cubic Ta₆CrAl (Pm3̄) by r2SCAN → absorption cross section per unit volume of a small sphere in water from 400 to 700 nm 12 μm²/μm³, absorption cross section per unit volume of a small sphere in water from 700 to 1350 nm 3.0 μm²/μm³
Ba2Au4Ge5 (Fmmm) by r2SCAN → absorption cross section per unit volume of a small sphere in water from 400 to 700 nm 19 μm²/μm³, absorption cross section per unit volume of a small sphere in water from 700 to 1350 nm 4.9 μm²/μm³
rhombohedral InAs₃ (R3̄m) by r2SCAN → absorption cross section per unit volume of a small sphere in water from 400 to 700 nm 8.5 μm²/μm³, absorption cross section per unit volume of a small sphere in water from 700 to 1350 nm 2.0 μm²/μm³
orthorhombic La₅Sb₄Te (Immm) by r²SCAN+rVV10 → absorption cross section per unit volume of a small sphere in water from 400 to 700 nm 11 μm²/μm³, absorption cross section per unit volume of a small sphere in water from 700 to 1350 nm 2.8 μm²/μm³
monoclinic Y₄Pd₃Pt (Pm) by r2SCAN → absorption cross section per unit volume of a small sphere in water from 400 to 700 nm 21 μm²/μm³, absorption cross section per unit volume of a small sphere in water from 700 to 1350 nm 6.7 μm²/μm³
tetragonal La₂Ni₃PdGe₄ (P4̄m2) by r2SCAN → absorption cross section per unit volume of a small sphere in water from 400 to 700 nm 20 μm²/μm³, absorption cross section per unit volume of a small sphere in water from 700 to 1350 nm 7.4 μm²/μm³
monoclinic Tb₂RuGe₂ (C2/m) by r2SCAN → absorption cross section per unit volume of a small sphere in water from 400 to 700 nm 14 μm²/μm³, absorption cross section per unit volume of a small sphere in water from 700 to 1350 nm 5.6 μm²/μm³
tetragonal SrZrRh₂ (P4/mmm) by r2SCAN → absorption cross section per unit volume of a small sphere in water from 400 to 700 nm 19 μm²/μm³, absorption cross section per unit volume of a small sphere in water from 700 to 1350 nm 6.8 μm²/μm³